[TASK] Ba2CuO2F [R-3m, rhombohedral]: mean electron mass = 1.12 electron masses
[PBEsol] Li4BaSb2 [R-3m, rhombohedral]: mean electron mass = 0.37 electron masses
[r²SCAN] MgCdPbSiPAs3 [P1] (remark: doubtful): mean electron mass = 0.07 electron masses
[WC] MgHgSn2P4 [I-4, tetragonal]: mean electron mass = 0.05 electron masses
[HSE06] K3LuBrCl5 [P1]: mean electron mass = 0.44 electron masses
[WC] Al3As2Sb [I-4m2, tetragonal] (remark: doubtful): mean electron mass = 0.12 electron masses
[r²SCAN] Ca2MgSbAs [Cmc2_1, orthorhombic]: mean electron mass = 0.34 electron masses
[LDA] MgAl2SnO6 [R3, rhombohedral]: mean electron mass = 0.38 electron masses